Calculations on Cu4Pd4Fe (I4/mmm, #139) with r2SCAN yield a mean ε2 over 800–2500 nm (interband only, no Drude term) of 35.

With r²SCAN+rVV10, we obtain for Bi2ZnCa (P4/nmm, #129) a mean ε2 over 800–2500 nm (interband only, no Drude term) of 11.

Calculations on Au2Cu4Pt3 (C2/m, #12) with r2SCAN yield a mean ε2 over 800–2500 nm (interband only, no Drude term) of 46.

With r2SCAN, we obtain for ZrHf3As2P2 (P3m1, #156) a mean ε2 over 800–2500 nm (interband only, no Drude term) of 34.

With r2SCAN, we obtain for Ru5NbTa6 (Immm, #71) a mean ε2 over 800–2500 nm (interband only, no Drude term) of 42.

Calculations on Na2Sr6Rh (Fm-3m) with r2SCAN yield a mean ε2 over 800–2500 nm (interband only, no Drude term) of 28.

With r2SCAN, we obtain for CuAu4Ga2 (R-3m) a mean ε2 over 800–2500 nm (interband only, no Drude term) of 44.

Calculations on Sc3SiC3 (Cmcm, #63) with r2SCAN yield a mean ε2 over 800–2500 nm (interband only, no Drude term) of 11.

Calculations on NbTaGe (Pnma, #62) with r2SCAN yield a mean ε2 over 800–2500 nm (interband only, no Drude term) of 41.

With r²SCAN+rVV10, we obtain for BiSb2Se4 (Cmcm, #63) a mean ε2 over 800–2500 nm (interband only, no Drude term) of 28.

With r2SCAN, we obtain for AlBe4Np2Si3 (P-4m2, #115) a mean ε2 over 800–2500 nm (interband only, no Drude term) of 31.

With r²SCAN+rVV10, we obtain for La3GaN (Imma) a mean ε2 over 800–2500 nm (interband only, no Drude term) of 26.

With r2SCAN, we obtain for CuPtTi2 (I4/mmm, #139) a mean ε2 over 800–2500 nm (interband only, no Drude term) of 37.

Calculations on Al2CuHf (Cmcm, #63) with r2SCAN yield a mean ε2 over 800–2500 nm (interband only, no Drude term) of 36.

Calculations on Au5Ag5Pd2 (C2/m, #12) with r2SCAN yield a mean ε2 over 800–2500 nm (interband only, no Drude term) of 27.

With r2SCAN, we obtain for Hf4BiSbP2 (P-6m2) a mean ε2 over 800–2500 nm (interband only, no Drude term) of 35.

Calculations on InZnFe6N2 (R-3m, #166) with r2SCAN yield a mean ε2 over 800–2500 nm (interband only, no Drude term) of 29.

With r2SCAN, we obtain for Ga3AgY (I-4m2, #119) a mean ε2 over 800–2500 nm (interband only, no Drude term) of 33.

Calculations on CuZr4O2 (Cmcm, #63) with r2SCAN yield a mean ε2 over 800–2500 nm (interband only, no Drude term) of 33.

With r2SCAN, we obtain for Cu4Au2Al (I4/mmm) a mean ε2 over 800–2500 nm (interband only, no Drude term) of 42.

With r2SCAN, we obtain for InPt4Sc2Ge (Amm2, #38) a mean ε2 over 800–2500 nm (interband only, no Drude term) of 29.

With r2SCAN, we obtain for Fe6Ti5Sc (Immm, #71) a mean ε2 over 800–2500 nm (interband only, no Drude term) of 13.

Calculations on PuICl (P3m1) with r²SCAN+rVV10 yield a mean ε2 over 800–2500 nm (interband only, no Drude term) of 6.1.

Calculations on Au2YSi2 (I4/mmm, #139) with r2SCAN yield a mean ε2 over 800–2500 nm (interband only, no Drude term) of 24.

Calculations on TaNbCS2 (P3m1) with r²SCAN+rVV10 yield a mean ε2 over 800–2500 nm (interband only, no Drude term) of 15.

Calculations on PdZrP (P-62m, #189) with r2SCAN yield a mean ε2 over 800–2500 nm (interband only, no Drude term) of 22.

Calculations on Pd2Y2Si3 (Cmcm, #63) with r2SCAN yield a mean ε2 over 800–2500 nm (interband only, no Drude term) of 24.

Calculations on Cr4Mo5V (P4/mmm, #123) with r2SCAN yield a mean ε2 over 800–2500 nm (interband only, no Drude term) of 45.

With r2SCAN, we obtain for Y5Mg4Ru (P4/mmm) a mean ε2 over 800–2500 nm (interband only, no Drude term) of 28.

Calculations on Ru3ZrSc2 (P-3m1, #164) with r2SCAN yield a mean ε2 over 800–2500 nm (interband only, no Drude term) of 10.

Calculations on SnAl2MgSr (Imm2, #44) with r2SCAN yield a mean ε2 over 800–2500 nm (interband only, no Drude term) of 20.

Calculations on RuMgSi (P4/nmm, #129) with r2SCAN yield a mean ε2 over 800–2500 nm (interband only, no Drude term) of 16.